Computed values

We ran PBEsol on orthorhombic Ca$_2$RhCuGa (Imm2) and found that its softest optical mode frequency at q = 0 (negative if unstable) is 102.3 cm-1.
When hexagonal ScZr$_5$ (P$\bar{6}$2m) is calculated with PBEsol, the C33 is 165.5 GPa, the C44 is 36.88 GPa, the Poisson's ratio from the Hill-averaged bulk and shear moduli is 0.293, the longitudinal sound velocity v$_l$ (polycrystalline) is 4.946 km/s, the polycrystalline shear wave velocity is 2.675 km/s and the elastic Debye temperature θ$_D$ is 314.8 K.
We ran MS0 on rhombohedral Tl$_3$SbS$_3$ (R3m) and found that its ΔE$_f$ is -0.31 eV atom⁻¹.
When monoclinic CaThI$_2$Br$_4$ (C2) is calculated with r²SCAN+D3(BJ), the mean bond length at the I site for 2-fold coordination is 3.101 Å and the mean bond length at the Br site for 2-fold coordination is 2.864 Å.
We ran MACE-MPA-0 (machine-learned potential) on Cu2GaZn3 (P-4m2) (remark: without LO-TO splitting) and found that its highest Γ-point phonon frequency is 198 cm-1.
When tetragonal Y$_2$OsAgC (P4/mmm) is calculated with HSE06, the C33 is 477.1 GPa, the C44 is 42.15 GPa, the Poisson's ratio from the Hill-averaged bulk and shear moduli is 0.274, the longitudinal sound velocity v$_l$ (polycrystalline) is 5.035 km/s, the polycrystalline shear wave velocity is 2.809 km/s and the elastic Debye temperature θ$_D$ is 347.5 K.
We ran PET-OMat-S (machine-learned potential) on TiAgCu4 (F-43m) and found that its G$_{VRH}$ is 63.31 GPa, its E$_{VRH}$ is 163.7 GPa, its C11 is 205.8 GPa, its C12 is 94.42 GPa, its C44 is 68.96 GPa and its Poisson's ratio from the Hill-averaged bulk and shear moduli is 0.293.
When rhombohedral HgCuSTe (R3m) is calculated with HSE06, the calculated band gap is 0.00 eV.
We ran PBEsol on CaMgTi2O6 (R3) and found that its n$_e$ − n$_o$ is -0.282.
When TiSi5C6 (P3m1) is calculated with PET-MAD-S 1.6 (machine-learned potential), the softest optical mode frequency at q = 0 (negative if unstable) is 106.2 cm-1.
When B1-molybdenum mononitride (Fm$\bar{3}$m) is calculated with PBEsol, the DOS within ~0.4 eV of E$_F$ is 0.793 states/eV per atom and the max. Γ phonon freq. (computed cell) is 404.7 cm-1.
We ran PET-OMAD-S+D3(BJ) (machine-learned potential) on monoclinic Te$_2$P$_2$Se (C2/m) and found that its average volume per atom is 22.0 A^3/atom.
When tetragonal CaIrMnSi$_2$ (I$\bar{4}$m2) is calculated with PBEsol+SOC, the DOS within ~0.2 eV of E$_F$ is 0.403 states/eV per atom, the highest spin magnetic moment among all atomic sites is 2.511 μ_B and the highest atom-resolved orbital moment m$_L$ in absolute value is 0.078 μ_B.
When rhombohedral MgGeN$_2$ (magnesium germanium nitride) (R$\bar{3}$m) is calculated with PBEsol, the 300 K lattice thermal conductivity (LTC) transverse to the c axis is 21.10 W m-1 K-1 and the c-axis phonon thermal conductivity κ$_{ph}$ at T = 300 K is 15.32 W m-1 K-1.
We ran r²SCAN+rVV10 on tetragonal Sc$_3$Co$_2$Pd (P4/mmm) and found that its average volume per atom is 16.1 A^3/atom.
When cubic Ca$_3$PbO$_5$ (P$\bar{4}$3m) is calculated with HSE06, the softest optical mode frequency at q = 0 (negative if unstable) is -73.00 cm-1.
We ran PET-MAD-S 1.6 (machine-learned potential) on Au2HgSiSSe3 (Cm) (remark: without LO-TO splitting) and found that its highest Γ-point phonon frequency is 492 cm-1.
We ran PBEsol on Cs2RbInF6 (Fm-3m) (remark: without LO-TO splitting) and found that its highest Γ-point phonon frequency is 493 cm-1.
We ran HISS on Ti2Rh4Ni2B (I4/mmm) and found that its calculated band gap is 0.00 eV.
We ran PBEsol on Rb4HClBr2 (P2/m) (-2% uniaxial strain along [001]) and found that its average volume per atom is 35.5 A^3/atom.
When 3R-YCuO$_2$ (-2% uniaxial strain along [11-20]) is calculated with PBEsol, the calculated lowest direct band-gap energy E$_{dir}$ is 2.644 eV.
When rhombohedral Ni$_5$Sn (R32) is calculated with MACE-MPA-0 (machine-learned potential), the incompressibility is 172 GPa.
When monoclinic Ge$_2$STe (Cm) (+1% biaxial strain in the (001) plane, other dimensions held) is calculated with LDA, the calculated lowest direct band-gap energy E$_{dir}$ is 0.509 eV.
We ran PBEsol on trigonal Cs$_2$TiF$_6$ (cesium hexafluorotitanate(IV)) (P$\bar{3}$m1) and found that its static dielectric constant ε$_0$ is 8.6.
When orthorhombic AuF$_2$ (gold(II) fluoride) (Cmce) (-2% uniaxial strain along [001]) is calculated with r²SCAN+D3(BJ), the calculated band gap is 0.00 eV.
When CoTaO3 (cobalt tantalum oxide) (R-3) is calculated with SCAN+rVV10 (remark: doubtful: it includes the strain energy of another functional's geometry), the ΔE$_f$ is -2.27 eV atom⁻¹.
We ran vdW-DF3-opt2 on hexagonal InGaSSe (P6$_3$mc) and found that its ΔE$_f$ is -0.55 eV atom⁻¹.
We ran HSE03 on hexagonal KNbS$_2$ (P$\bar{6}$m2) and found that its calculated lowest direct band-gap energy E$_{dir}$ is 1.467 eV.
When YScInN3 (P2/m) is calculated with r2SCAN, the average volume per atom is 12.9 A^3/atom.
We ran r2SCAN on orthorhombic TaVPt$_2$ (Fmmm) and found that its DOS within ~0.4 eV of E$_F$ is 0.675 states/eV per atom and its max. Γ phonon freq. (computed cell) is 256.4 cm-1.
We ran r2SCAN on rhombohedral Cl6Li2RbY (R-3) ([0001]–[1-100] shear strain: +3.6%) and found that its calculated lowest direct band-gap energy E$_{dir}$ is 5.930 eV.
We ran r2SCAN on tetragonal Au$_3$Cu (I4/mmm) (-2.4% biaxial strain in the (100) plane) and found that its DOS within ~0.2 eV of E$_F$ is 0.277 states/eV per atom, its average v$_F$ is 11.58 10⁵ m/s, its strain energy per atom is 3.205 meV/atom and its mean in-plane normal stress in the tension-positive convention is -1.738 GPa.